Calculated properties

We ran BLYP on the (010) surface of CuMoO4-III (space group P-1) (14.5 Å film) (remark: not the ground state) and found that its near-Fermi-level density of states (DOS, window half-width ≈ 0.2 eV) is 0.323 states/eV per atom, its spin polarization P close to the Fermi level is -27.50 % and its maximum spin magnetic moment on a single atom is 0.570 μ_B.
When Mo2Mn3Fe (space group R-3m) is calculated with MS2, the total magnetic moment per atom is 0.38 μ_B/atom.
When tetragonal titanium selenide Ti5Se4 (space group I4/m) is calculated with r²SCAN, the unit-cell parameter a is 9.680 Å and the unit-cell parameter c is 3.496 Å.
When Pt8Ga (space group I4/mmm) is calculated with PBEsol, the bulk modulus B is 271 GPa.
We ran LDA on the (010) surface of Ca2AlBiO6 (space group P21/c) (11.1 Å film) and found that its VBM depth below vacuum is 6.30 eV.
When the (100) facet of tetragonal Ni2AuIn2 intermetallic (space group P4/mbm) (slab thickness = 10.3 Å) is calculated with PBEsol, the work function Φ is 4.31 eV.
When monoclinic Mg3SnSTe2Se (space group Cm) is calculated with r²SCAN, the lowest photon energy hν with α ≥ 10 μm⁻¹ is 2.024 eV, the spectral reflectance at 589 nm is 39.47 %, the optical constant n at 589 nm is 4.242, the absorption index k at 589 nm is 0.746, the optical constant n at 193 nm is 1.828 and the absorption index k at 193 nm is 2.088.
When Ge substituting for Si in Bi2Si2O7 (space group C2/m) (1 in 6) is calculated with PET-OMAD-S+D3(BJ) (machine-learned potential), the substitution energy E_sub is 3.49 eV.
When the (11-20) facet of rhombohedral SrMgAuAg intermetallic (space group R3m) (slab thickness = 11.7 Å) is calculated with r²SCAN+SOC (remark: doubtful: it includes the strain energy of another functional's geometry), the surface energy is 0.78 J m-2.
When rhombohedral vanadium aluminum nitride V2AlN(11-20) (space group R-3m) (slab thickness = 7.1 Å) is calculated with PBEsol, the work function Φ is 3.94 eV.
When the v_Y^{×} defect in tetragonal yttrium ruthenium cobalt silicide Y2RuCoSi2 (space group P-4m2) (periodic cell with 24 atoms) is calculated with HISS, the near-Fermi-level density of states (DOS, window half-width ≈ 0.4 eV) is 0.368 states/eV per atom.
We ran SCAN+rVV10 on Ru substituting for Zn in chalcopyrite ZnSiP2 (space group I-42d) (6.25% Ru) and found that its total spin magnetic moment of the cell is 1.999 μ_B and its maximum spin magnetic moment on a single atom is 0.930 μ_B.